Task: estimate the r²SCAN result for Ca2CuZn2P3 (P6_3/mmc).
Answer: B0 77 GPa

Task: estimate the AMSET, without screening, in r2SCAN with spin-orbit coupling result for α-As2Te3 (temperature: 300, carriers: holes, doping: 19).
Answer: AMSET-calculated hole mobility μh at 300 K 270 cm²/(V s), Seebeck coefficient calculated with AMSET at 300 K and a hole concentration of 10¹⁹ cm⁻³ 225 μV K⁻¹ and maximum p-type power factor at 300 K from AMSET 18.4 μW/(cm K²)
In the lab, it shows a hole mobility of 80 cm²/(V s) (300 K).

Q: What does r²SCAN give for β-FeB (Pnma)?
A: The modulus of rigidity is 164.5 GPa and the elastic modulus is 401 GPa.
Measurements on FeB (Pnma) find a Young's modulus of 343.23 GPa (293 K).

Task: estimate the r²SCAN result for 4H-AlN.
Answer: κph,a (300 K, r2SCAN BTE) 259.65 W/(m·K), phonon thermal conductivity along b at 300 K from r²SCAN Boltzmann transport calculations 259.65 W/(m·K), phonon thermal conductivity along the c axis at 300 K from r2SCAN Boltzmann transport calculations 203.41 W/(m·K), mean free path above which phonons carry half of the heat at 300 K (Boltzmann transport, r²SCAN) 185.2 nm, direction-averaged phonon thermal conductivity of the isotopically pure crystal at 300 K from the Boltzmann transport equation with r2SCAN 241.20 W/(m·K) and four-phonon contribution to the total scattering rate of heat-carrying phonons at 300 K (BTE, r2SCAN) 2.0 %
Experimentally, AlN (2H, P63mc) has a thermal conductivity of 285 W/(m K). Experimentally, AlN (phase not stated) has a thermal conductivity of 185 W/(m K) (ceramic, sintered with 5% YF3, yttrium aluminate second phase).

Q: What does r²SCAN give for Li5GaN4 (I-4m2)?
A: The net magnetization is 0.00 μB per atom.

Q: What does r²SCAN give for Ti6Fe6H (P4/mmm)?
A: The enthalpy of formation is -0.22 eV per atom.

Task: estimate the HSE06+D3 result for TlInSe2 (R-3m).
Answer: calculated minimum direct band gap 1.13 eV, crystal density 7.70 g/cm^3 and energy relative to competing phases 15 meV/atom
Measurements on TlInSe2 (TlSe type, I4/mcm) find a smallest direct gap of 1.36 eV (single crystal, forbidden direct transition fit, optical absorption). Measurements on TlInSe2 (tetragonal, I4/mcm) find a density of 7.18 g/cm³ (single crystal, 293 K).

Task: estimate the HSE result for Y3NbO7 (C222_1).
Answer: calculated energy gap 4.52 eV

Task: estimate the r²SCAN result for LiZnBS3 (Cc).
Answer: hydrostatic piezoelectric charge coefficient 11.3 pC/N, maximum shear-mode piezoelectric charge coefficient 11.7 pC/N, maximum thickness-shear electromechanical coupling coefficient k² 4.1 % and clamped piezoelectric film sensing FoM 1.7 GV/m

Task: estimate the HSE result for ZnSn2O3 (Cmc21).
Answer: net magnetization 0.00 μB per atom

Q: What does HSE06+D3 give for GaSBr (P3m1)?
A: The mean atomic volume is 24.4 A^3/atom.

Q: What does r²SCAN give for Fe5Te4 (P4mm)?
A: The crystal density is 6.38 g/cm^3, the energy relative to competing phases is 31 meV/atom, the cohesion energy is 3.69 eV per atom and the DOS at the Fermi level is 0.39 per eV per atom.